[HSE06] SiO2 on fully strained Si0.75Ge0.25(110) (a∥ = a_Si), Si dangling bond (backed by three Si, a centre of the Pb family) with N in place of the Si near the interface, depth in Si0.75Ge0.25 = 0.8 Å, relative to interface 2 (remark: one site in one model; shallow levels aren't counted): q (E_VBM ≤ EF ≤ E_CBM, Si0.75Ge0.25) = 0.00 e
[HSE06] a Si dangling bond (backed by one Ge, one O and one Si) with B in place of the Si near the interface of HfO2/SiO2 on Si0.75Ge0.25(001) strained to Si, 0.6 Å into the Si0.75Ge0.25 from interface 1, the upper (001) face of Si0.75Ge0.25 against SiO2 (remark: one site in one model; shallow levels aren't counted): q (E_VBM ≤ EF ≤ E_CBM, Si0.75Ge0.25) = 0.00 e